First-principles data

1. reaction Sc(acac)3(g) + SiH2Cl2(g) → ScSi(s) + 9/4 CH3C(O)CHCCH2(g) + 15/4 CO(g) + 15/4 H2(g) + 2 HCl(g), acac: acetylacetonate: rev-vdW-DF2 (remark: this method missed its lab check, putting depositions too far uphill) reaction energy from total electronic energies 16.26 eV, ΔG_rxn (200 °C, each gas at 1 bar) 7.99 eV, ΔG_rxn (300 °C, each gas at 1 bar) 6.53 eV, ΔG_rxn (400 °C, each gas at 1 bar) 5.07 eV
2. indium gallium oxide (amorphous, 1 In per 1 Ga), O atom (bonded to 3 In; 2.97 Å from the defect) at an O vacancy holding one H (charge +1; as H on metal; the missing O was bonded to 2 In and 2 Ga; nearest metals Ga at 2.1 Å, In at 2.2 Å, Ga at 2.4 Å, In at 2.9 Å and In at 3.4 Å): LAK on r²SCAN geometries (remark: such values missed their lab check; a learned potential made the glass; the structure isn't a minimum in HSE06) C_Q (e²qQ/h) of ¹⁷O 3.68 MHz